Crystal & System & Theory & Remark & Result \\
\hline
cleavage of the In–P bond by aqueous OH⁻ in the In(OH)2(H2O)-PH2 cluster model of InP & 3 further explicit waters, etchant at 1 mol/L, hydrolysis & r2SCAN-D4/SMD//B3LYP-D4 & this method missed its lab check; includes the metal's uptake of water; the metal may hold too few waters & Gibbs free energy of association of the separated reactants into the reactant complex at 25 °C -42.7 kJ/mol; free energy of activation for step 1 (In-P bond rupture with In-O bond formation) relative to the separate reactants at 25 °C 70.7 kJ/mol; Gibbs energy of the intermediate relative to the separated reactants (with the bond broken and no new group other than water on the metal, 25 °C) 51.8 kJ/mol; ΔG(separated reactants → TS2) at 25 °C (H transfer) 48.6 kJ/mol; ΔG of the product complex vs. separated reactants (25 °C) -4.3 kJ/mol \\
aqueous reaction Si(OH)3-NHSiH3 + HF + H3O⁺ (Si–N cleavage, silicon nitride cluster model) & 3 further explicit waters, etchant at 1 mol/L, its parts already together, associative path & PBE0-D3(BJ)/SMD//B3LYP-D4 & this method missed its lab check & Gibbs free energy of association of the separated reactants into the reactant complex at 25 °C 9.1 kJ/mol; activation free energy ΔG‡ from the isolated reactants to TS1 at 25 °C (H transfer with formation of the Si-F bond) 31.7 kJ/mol; ΔG of the adduct intermediate with respect to the separate reactants at 25 °C -15.1 kJ/mol; Gibbs energy at 25 °C of the second transition state, where the silicon–nitrogen bond breaks, referenced to infinitely separated reactants 0.4 kJ/mol; ΔG of the product complex vs. separated reactants (25 °C) -60.0 kJ/mol \\
germanium Ge-Ge bond oxidation (aqueous, oxidizer H2O2, cluster model GeH2(GeH3)-GeH3) & 3 further explicit waters, etchant at 1 mol/L, one-step oxidation & ωB97M-V/SMD//B3LYP-D4 & this method missed its lab check & Gibbs free energy of association of the separated reactants into the reactant complex at 25 °C 27.9 kJ/mol; ΔG of the product complex vs. separated reactants (25 °C) -324.9 kJ/mol \\
the aqueous oxidation of the Si-H bond of Si(SiH3)3-H (a cluster model of silicon) by H2O2 & 3 further explicit waters, etchant at 1 mol/L, multistep oxidation & ωB97M-V/C-PCM//B3LYP-D4 & this method missed its lab check & Gibbs free energy of association of the separated reactants into the reactant complex at 25 °C 33.0 kJ/mol; first transition-state Gibbs energy referenced to infinitely separated reactants (silicon–oxygen bond formation and 2 hydrogen transfers, 25 °C) 123.1 kJ/mol; ΔG of the adduct intermediate with respect to the separate reactants at 25 °C 121.3 kJ/mol; G_rel of TS2 (H–O formation, Si–H and O–O scission, 25 °C, zero at isolated reactants) 154.8 kJ/mol; ΔG of the product complex vs. separated reactants (25 °C) -375.3 kJ/mol \\
silicon–chlorine bond cleavage by HF in aqueous media on a halogen-etched silicon surface modeled as a SiH(SiH3)2–Cl cluster & 3 further explicit waters, etchant at 1 mol/L, associative path & LC-ωPBE-D3(BJ)/SMD//B3LYP-D4 & this method missed its lab check & Gibbs free energy of association of the separated reactants into the reactant complex at 25 °C 28.1 kJ/mol; first transition-state Gibbs energy referenced to infinitely separated reactants (silicon–fluorine bond formation and 2 hydrogen transfers, 25 °C) 34.4 kJ/mol; ΔG of the adduct intermediate with respect to the separate reactants at 25 °C 8.4 kJ/mol; ΔG of the product complex vs. separated reactants (25 °C) -2.7 kJ/mol \\
the aqueous cleavage of the Si-O bond of Si(CH3)2F-OSiH3 (a cluster model of a low-k organosilicate) by HF2⁻ & 3 further explicit waters, etchant at 1 mol/L, associative path & PBE0-D3(BJ)/SMD//B3LYP-D4 & this method missed its lab check & Gibbs free energy of association of the separated reactants into the reactant complex at 25 °C 33.4 kJ/mol; free energy of the Si–F bond-forming transition state TS1 relative to the isolated reactants at 25 °C 58.3 kJ/mol; ΔG of the adduct intermediate with respect to the separate reactants at 25 °C 54.3 kJ/mol; Gibbs free energy of TS2 (Si–O bond cleavage with H transfer) relative to the separated reactants at 25 °C 66.6 kJ/mol; ΔG of the product complex vs. separated reactants (25 °C) 38.2 kJ/mol \\
aqueous-phase Si-C bond scission by acidic hydrolysis (H3O⁺) in the Si(OH)3-CH2SiH3 cluster model of SiC or SiCO & 1 further explicit water, etchant at 1 mol/L, dissociative path & PBE0-D3(BJ)/SMD//B3LYP-D4 & this method missed its lab check; with so few waters the separated reactants lie too high, so the etchant seems too reactive & Gibbs free energy of association of the separated reactants into the reactant complex at 25 °C 17.0 kJ/mol; Gibbs free energy change from the isolated reactants to the first transition state, which involves hydrogen transfer, at 25 °C 143.2 kJ/mol; Gibbs free energy of the first intermediate (bond intact) relative to the separated reactants at 25 °C 118.8 kJ/mol; G(INT2) − G(separated reactants) at 25 °C (bond cleaved, no new bond in its place) 95.5 kJ/mol; ΔG of the product complex vs. separated reactants (25 °C) -28.2 kJ/mol \\
aqueous etching reaction in which HF acts with ethanoic acid to split the Si–N bond of Si(OH)3-N(SiH3)2 (a model cluster for Si3N4) & 3 further explicit waters, etchant at 1 mol/L, its parts already together, associative path & r2SCAN-D4/SMD//B3LYP-D4 & this method missed its lab check & Gibbs free energy of association of the separated reactants into the reactant complex at 25 °C 6.9 kJ/mol; free energy of the Si–F bond-forming transition state TS1 relative to the isolated reactants at 25 °C 47.5 kJ/mol; G_rel of the 1st intermediate (adduct, T = 25 °C, referenced to separated reactants) 20.4 kJ/mol; G_rel of the 2nd TS (2 H transfers, T = 25 °C, zero at isolated reactants) 54.1 kJ/mol; ΔG of the second intermediate vs. separated reactants (adduct, 25 °C) 14.6 kJ/mol; ΔG(TS3, Si–N cleavage) vs. separated reactants at 25 °C 22.3 kJ/mol \\
cleavage of the Si–Si bond in the Si cluster model SiH2(OH)-SiH2SiH3 by aqueous HF2⁻ & 3 further explicit waters, etchant at 1 mol/L, associative path & DLPNO-CCSD(T)/CBS//B3LYP-D4 plus ωB97M-V/SMD solvation & this method missed its lab check & Gibbs free energy of association of the separated reactants into the reactant complex at 25 °C 20.9 kJ/mol; free energy of the Si–F bond-forming transition state TS1 relative to the isolated reactants at 25 °C 58.2 kJ/mol; G_rel of the 1st intermediate (adduct, T = 25 °C, referenced to separated reactants) 38.1 kJ/mol; Gibbs free energy of TS2 (Si–Si bond cleavage) relative to the separated reactants at 25 °C 62.8 kJ/mol; relative Gibbs energy ΔG of INT2 (bond cleaved, incoming group bound to the central atom, 25 °C, separated reactants as zero) 47.9 kJ/mol; TS3 Gibbs energy vs. free reactants (2 H transfers, 25 °C) 59.9 kJ/mol \\
aqueous cleavage of the Si-O bond of SiF2-O in the ring SiF2O(SiH2O)4 (a cluster model of SiO2) by acid hydrolysis with H3O⁺ & 3 further explicit waters, etchant at 1 mol/L, associative path & ωB97M-V/C-PCM//B3LYP-D4 & this method missed its lab check; probably too high, as the hydronium must stay beside the bond & Gibbs free energy of association of the separated reactants into the reactant complex at 25 °C 44.4 kJ/mol; free energy of the Si–O bond-forming transition state TS1 relative to the isolated reactants at 25 °C 79.4 kJ/mol; G_rel of the 1st intermediate (adduct, T = 25 °C, referenced to separated reactants) 72.8 kJ/mol; ΔG(separated reactants → TS2) at 25 °C (H transfer) 91.4 kJ/mol; ΔG of the second intermediate vs. separated reactants (adduct, 25 °C) 88.7 kJ/mol; free energy of the H-transfer transition state TS3 relative to the isolated reactants at 25 °C 90.3 kJ/mol \\
attack of HF(aq) that breaks the Si–N bond of Si(NHSiH3)2(OH)-NHSiH3 (a cluster representing silicon nitride) & 3 further explicit waters, etchant at 1 mol/L, associative path & LC-ωPBE-D3(BJ)/SMD//B3LYP-D4 & this method missed its lab check & Gibbs free energy of association of the separated reactants into the reactant complex at 25 °C 29.0 kJ/mol; free energy of the Si–F bond-forming transition state TS1 relative to the isolated reactants at 25 °C 49.1 kJ/mol; G_rel of the 1st intermediate (adduct, T = 25 °C, referenced to separated reactants) -1.6 kJ/mol; ΔG of the second intermediate vs. separated reactants (adduct, 25 °C) 1.0 kJ/mol; Gibbs energy at 25 °C of the second transition state, where the silicon–nitrogen bond breaks, referenced to infinitely separated reactants 13.3 kJ/mol; ΔG of the product complex vs. separated reactants (25 °C) -18.6 kJ/mol \\
the aqueous oxidation of the Ge-Te bond of GeH2(OH)-TeGeH3 (a cluster model of GeTe) by Br2 & 3 further explicit waters, etchant at 1 mol/L, multistep oxidation & ωB97M-V/C-PCM//B3LYP-D4 & this method missed its lab check & Gibbs free energy of association of the separated reactants into the reactant complex at 25 °C 54.9 kJ/mol; Gibbs energy change on forming the intermediate (bond not yet broken) from the isolated reactants at 25 °C -30.4 kJ/mol; ΔG of the product complex vs. separated reactants (25 °C) -121.1 kJ/mol \\
cleavage of the Si–Si bond in the Si cluster model Si(OH)3-SiH3 by aqueous HF2⁻ & 3 further explicit waters, etchant at 1 mol/L, associative path & ωB97M-V/SMD//B3LYP-D4 & this method missed its lab check & Gibbs free energy of association of the separated reactants into the reactant complex at 25 °C 9.6 kJ/mol; free energy of the Si–F bond-forming transition state TS1 relative to the isolated reactants at 25 °C 46.7 kJ/mol; ΔG of the adduct intermediate with respect to the separate reactants at 25 °C 27.1 kJ/mol; free-energy change at 25 °C on going from the separated reactants to the second transition state (in which Si–Si breaks and H is transferred) 45.9 kJ/mol; ΔG of the product complex vs. separated reactants (25 °C) -124.6 kJ/mol \\
aqueous cleavage of the Ge-Ge bond of Ge(GeH3)(OH)2-GeH3 (a cluster model of germanium) by HF with H3O⁺ & 3 further explicit waters, etchant at 1 mol/L, its parts already together, associative path & ωB97M-V/C-PCM//B3LYP-D4 & this method missed its lab check & Gibbs free energy of association of the separated reactants into the reactant complex at 25 °C 2.4 kJ/mol; first transition-state Gibbs energy referenced to infinitely separated reactants (germanium–fluorine bond formation and 2 hydrogen transfers, 25 °C) 26.6 kJ/mol; G_rel of the 1st intermediate (adduct, T = 25 °C, referenced to separated reactants) -0.7 kJ/mol; ΔG(TS2) vs. separated reactants (Ge–Ge cleavage, 2 H transfers, 25 °C) 158.9 kJ/mol; relative Gibbs energy ΔG of INT2 (bond cleaved, incoming group bound to the central atom, 25 °C, separated reactants as zero) 162.1 kJ/mol; ΔG of the product complex vs. separated reactants (25 °C) -0.4 kJ/mol \\
aqueous-phase H2O2 oxidation of the SiHF2-SiH3 cluster model of Si at its Si-Si bond & 3 further explicit waters, etchant at 1 mol/L, multistep oxidation & DLPNO-CCSD(T)/CBS//B3LYP-D4 plus ωB97M-V/SMD solvation & this method missed its lab check & Gibbs free energy of association of the separated reactants into the reactant complex at 25 °C 30.7 kJ/mol; activation free energy ΔG‡ from the isolated reactants to TS1 at 25 °C (H transfer with formation of the Si-O bond) 45.3 kJ/mol; ΔG of the adduct intermediate with respect to the separate reactants at 25 °C 42.5 kJ/mol; second transition-state free energy at 25 °C for silicon–oxygen bond formation with hydrogen transfer and cleavage of the Si–Si and O–O bonds, referenced to infinitely separated reactants 64.9 kJ/mol; ΔG of the product complex vs. separated reactants (25 °C) -514.3 kJ/mol \\
attack of HF2⁻ in water that cleaves the Ga–N bond of [Ga(OH)3–NH2]⁻ (an anionic cluster modeling GaN in an alkaline environment) & 3 further explicit waters, etchant at 1 mol/L, a path on which the metal first binds the new group & ωB97M-V/SMD//B3LYP-D4 & this method missed its lab check; continuum solvation is poor at so high a charge; includes the metal's uptake of water; the metal may hold too few waters & Gibbs free energy of association of the separated reactants into the reactant complex at 25 °C -33.6 kJ/mol; free energy of the Ga–F bond-forming transition state TS1 relative to the isolated reactants at 25 °C -18.5 kJ/mol; G(intermediate) − G(separated reactants) at 25 °C (bond intact, new non-aqua ligand on the metal) -47.9 kJ/mol; Gibbs energy at 25 °C of the second transition state, where the gallium–nitrogen bond breaks, referenced to infinitely separated reactants -32.0 kJ/mol; ΔG of the product complex vs. separated reactants (25 °C) -36.8 kJ/mol \\
aqueous cleavage of the Si-Si bond of SiH2-SiH2 in the ring SiH2(SiH2)3 (a cluster model of amorphous silicon) by F⁻ & 3 further explicit waters, etchant at 1 mol/L, associative path & PBE0-D3(BJ)/SMD//B3LYP-D4 & this method missed its lab check & Gibbs free energy of association of the separated reactants into the reactant complex at 25 °C 30.4 kJ/mol; free energy of the Si–F bond-forming transition state TS1 relative to the isolated reactants at 25 °C 52.8 kJ/mol; G_rel of the 1st intermediate (adduct, T = 25 °C, referenced to separated reactants) 41.3 kJ/mol; Gibbs free energy of TS2 (Si–Si bond cleavage) relative to the separated reactants at 25 °C 43.6 kJ/mol; relative Gibbs energy ΔG of INT2 (bond cleaved, incoming group bound to the central atom, 25 °C, separated reactants as zero) 39.0 kJ/mol; G(Int3) − G(separated reactants) at 25 °C (Int3: bond cleaved, new group on the centre) 41.5 kJ/mol \\
the aqueous cleavage of the Zn-O bond of Zn(OH)(H2O)2-OIn(OH)2(H2O) (a cluster model of an oxide of In, Ga, Zn or Sn, such as IGZO or ITO) by OH⁻ & 3 further explicit waters, etchant at 1 mol/L, hydrolysis & r2SCAN-D4/SMD//B3LYP-D4 & this method missed its lab check; includes the metal's uptake of water; the metal may hold too few waters; forms with a further bridge, which can be much lower, were left out & Gibbs free energy of association of the separated reactants into the reactant complex at 25 °C -49.6 kJ/mol; free energy barrier to Zn–O bond breaking measured from the isolated reactants at 25 °C 1.0 kJ/mol; ΔG of the product complex vs. separated reactants (25 °C) -25.8 kJ/mol \\
aqueous cleavage of the Si-O bond of Si(OH)2(O⁻)-OSiH3 (a cluster model of SiO2 in an alkali) by F⁻ & 3 further explicit waters, etchant at 1 mol/L, associative path & LC-ωPBE-D3(BJ)/SMD//B3LYP-D4 & this method missed its lab check; continuum solvation is poor at so high a charge & Gibbs free energy of association of the separated reactants into the reactant complex at 25 °C 18.6 kJ/mol; free energy of the Si–F bond-forming transition state TS1 relative to the isolated reactants at 25 °C 62.7 kJ/mol; ΔG of the adduct intermediate with respect to the separate reactants at 25 °C 52.5 kJ/mol; Gibbs energy at 25 °C of the second transition state, where the silicon–oxygen bond breaks, referenced to infinitely separated reactants 63.7 kJ/mol; ΔG of the product complex vs. separated reactants (25 °C) 33.9 kJ/mol \\
Ge–H bond scission by HF2⁻(aq) in the Ge(GeH3)2F-H cluster model of germanium & 3 further explicit waters, etchant at 1 mol/L, associative path & ωB97M-V/SMD//B3LYP-D4 & this method missed its lab check & Gibbs free energy of association of the separated reactants into the reactant complex at 25 °C 25.3 kJ/mol; ΔG of the adduct intermediate with respect to the separate reactants at 25 °C 20.1 kJ/mol; ΔG(separated reactants → TS2) for Ge–H bond cleavage with transfer of H at 25 °C 118.2 kJ/mol; ΔG of the product complex vs. separated reactants (25 °C) -6.6 kJ/mol \\
aqueous Sn-O scission with HF as the etching species (Sn(OH)3-OSn(OH)3 cluster for SnO2) & 1 further explicit water, etchant at 1 mol/L, a path on which the metal first binds the new group & r2SCAN-D4/SMD//B3LYP-D4 & this method missed its lab check; includes the metal's uptake of water; the metal may hold too few waters; forms with a further bridge, which can be much lower, were left out & Gibbs free energy of association of the separated reactants into the reactant complex at 25 °C -14.5 kJ/mol; activation free energy ΔG‡ from the isolated reactants to TS1 at 25 °C (H transfer with formation of the Sn-F bond) -9.0 kJ/mol; G(intermediate) − G(separated reactants) at 25 °C (bond intact, new non-aqua ligand on the metal) -69.6 kJ/mol; Gibbs energy at 25 °C of the second transition state, where the tin–oxygen bond breaks, referenced to infinitely separated reactants -15.3 kJ/mol; ΔG of the product complex vs. separated reactants (25 °C) -16.9 kJ/mol \\
Ga–As bond oxidation in Ga(OH)2(H2O)-AsH2 (GaAs cluster model) by aqueous H2O2 & 3 further explicit waters, etchant at 1 mol/L, multistep oxidation & ωB97M-V/SMD//B3LYP-D4 & this method missed its lab check; includes the metal's uptake of water; the metal may hold too few waters & Gibbs free energy of association of the separated reactants into the reactant complex at 25 °C -1.9 kJ/mol; Gibbs energy of the first intermediate relative to the separated reactants (with the bond whole and no new group other than water on the metal after the oxidant has split, 25 °C) -244.2 kJ/mol; G_rel of the 2nd TS (2 H transfers, T = 25 °C, zero at isolated reactants) -241.6 kJ/mol; Gibbs energy of the second intermediate relative to the separated reactants (with the bond whole and no new group other than water on the metal after the oxidant has split, 25 °C) -273.6 kJ/mol; Gibbs energy of the third transition state relative to the separated reactants (Ga-O forms and Ga-As breaks, 25 °C) -251.8 kJ/mol; ΔG of the product complex vs. separated reactants (25 °C) -312.3 kJ/mol \\
cleavage of the Si–Si bond in the Si cluster model SiH(OH)2-SiH3 by aqueous OH⁻ & 3 further explicit waters, etchant at 1 mol/L, associative path & LC-ωPBE-D3(BJ)/SMD//B3LYP-D4 & this method missed its lab check & Gibbs free energy of association of the separated reactants into the reactant complex at 25 °C -3.7 kJ/mol; activation free energy ΔG‡ from the isolated reactants to TS1 at 25 °C (H transfer with formation of the Si-O bond) 36.2 kJ/mol; G_rel of the 1st intermediate (adduct, T = 25 °C, referenced to separated reactants) 11.2 kJ/mol; Gibbs free energy of TS2 (Si–Si bond cleavage) relative to the separated reactants at 25 °C 29.3 kJ/mol; relative Gibbs energy ΔG of INT2 (bond cleaved, incoming group bound to the central atom, 25 °C, separated reactants as zero) -5.7 kJ/mol; free energy of the H-transfer transition state TS3 relative to the isolated reactants at 25 °C -1.7 kJ/mol \\
germanium Ge-Ge bond oxidation (aqueous, oxidizer H2O2, cluster model GeF3-GeH3) & 3 further explicit waters, etchant at 1 mol/L, multistep oxidation & ωB97M-V/C-PCM//B3LYP-D4 & this method missed its lab check & Gibbs free energy of association of the separated reactants into the reactant complex at 25 °C 16.0 kJ/mol; free energy of the first transition state (Ge–O bond formation, Ge–Ge bond breaking and hydrogen transfer) with respect to the isolated reactants at 25 °C 51.1 kJ/mol; Gibbs energy of the first intermediate relative to the separated reactants (with the bond broken and nothing in its place, 25 °C) 18.0 kJ/mol; G(INT2) − G(separated reactants) at 25 °C (bond cleaved, no new bond in its place) 14.3 kJ/mol; Gibbs energy of the third intermediate relative to the separated reactants (with the bond broken and nothing in its place, 25 °C) 13.1 kJ/mol; Gibbs energy of the fourth transition state relative to the separated reactants (Ge-O forms, O-O breaks and H transfer, 25 °C) 82.6 kJ/mol \\